r2SCAN+rVV10 with HSE06 band edges run on orthorhombic PdF4(010)/orthorhombic Si2N2O(110) interface finished: band offset VBM(PdF4) − VBM(Si2N2O) = -1.14 eV, band offset CBM(PdF4) − CBM(Si2N2O) = -4.83 eV
r2SCAN+rVV10 with HSE06 band edges run on Fm-3m Na2Se(111) on P63/mmc Li3P(0001) finished: band offset VBM(Na2Se) − VBM(Li3P) = -1.47 eV, band offset CBM(Na2Se) − CBM(Li3P) = 0.196 eV
r2SCAN+rVV10 with HSE06 band edges run on Pnma GeSe(001) on Cc Ga2Se3(010) finished: band offset VBM(GeSe) − VBM(Ga2Se3) = 0.568 eV, band offset CBM(GeSe) − CBM(Ga2Se3) = -0.156 eV
r2SCAN+rVV10 with HSE06 band edges run on ε-GaSe(0001)/trigonal AgScSe2(10-10) interface finished: band offset VBM(GaSe) − VBM(AgScSe2) = 0.145 eV, band offset CBM(GaSe) − CBM(AgScSe2) = 0.575 eV